Simulation summary

- adsorbed Cu cluster of 2 atoms on alpha-cristobalite SiO2 (101) having 4.9 Si-CH3 terminations per nm², lowest form found, unreacted with the surface: rev-vdW-DF2 (remark: the same calculation in r2SCAN+rVV10 missed its lab check; a cluster changed between flat and heaped in this method) binding energy per atom against isolated adatoms (positive if bound) 1.22 eV, energy to detach one atom as an isolated adatom 2.44 eV, energy per atom relative to the bulk metal 2.12 eV, binding energy per atom against free atoms (positive if bound) 1.47 eV
- Mo 3-atom cluster supported on TiN(111) with a complete O layer occupying the next layer of N sites, lowest form found, unreacted with the surface: r2SCAN+rVV10 (remark: this method missed its lab check; an idealized termination) binding energy per atom against isolated adatoms (positive if bound) 0.40 eV, energy to detach one atom as an isolated adatom 0.90 eV, energy per atom relative to the bulk metal 2.94 eV, binding energy per atom against free atoms (positive if bound) 3.05 eV
- Sb ad-cluster of 4 atoms on Si(111) with full H termination, one H to each top Si atom, lowest form found, unreacted with the surface: HSE06+D3(BJ)//r2SCAN+rVV10 (remark: the same calculation in r2SCAN+rVV10 missed its lab check; rests on an intact structure that is metastable against reacting with the surface) binding energy per atom against isolated adatoms (positive if bound) 2.17 eV, energy to split into adsorbed clusters of 2 and 2 atoms 3.39 eV